Simulation summary

GGA-PBEsol gives Mg3Pb4S7 in R-3m a near-Fermi-level density of states (DOS, window half-width ≈ 0.4 eV) of 0.044 states/eV per atom, a Hill shear modulus of 34.40 GPa, a Young's modulus (Voigt–Reuss–Hill average) of 87.79 GPa, a single-crystal elastic constant C11 of 98.38 GPa, a single-crystal elastic constant C12 of 40.92 GPa and a single-crystal elastic constant C13 of 49.75 GPa.
SOGGA predicts that SrZn2GeSi in Fmm2 has a near-Fermi-level density of states (DOS, window half-width ≈ 0.4 eV) of 0.227 states/eV per atom.
MS0 gives TaRh in P21/m a near-Fermi-level density of states (DOS, window half-width ≈ 0.4 eV) of 0.669 states/eV per atom.
vdW-DF3-opt2 gives SnGeC in P3m1 a near-Fermi-level density of states (DOS, window half-width ≈ 0.4 eV) of 0.313 states/eV per atom.
GGA-PBEsol predicts that ScAu4Zn in P-1 has a near-Fermi-level density of states (DOS, window half-width ≈ 0.4 eV) of 0.364 states/eV per atom and a maximum zone-centre vibrational frequency of the computational cell of 247.0 cm-1.
LDA gives Ca6Ni3Pd2Rh in Immm a near-Fermi-level density of states (DOS, window half-width ≈ 0.4 eV) of 0.476 states/eV per atom and a ΔE_mix vs. Fm-3m Ca2NiPd and Fm-3m Ca2NiRh of 3.557 meV per atom.
GGA-PBEsol predicts that CaLaAl2Si2 in C2/m has a near-Fermi-level density of states (DOS, window half-width ≈ 0.4 eV) of 0.456 states/eV per atom.
r²SCAN predicts that Nb2Ni3RhAl6 in I4mm (at 5 GPa) has a near-Fermi-level density of states (DOS, window half-width ≈ 0.4 eV) of 0.442 states/eV per atom.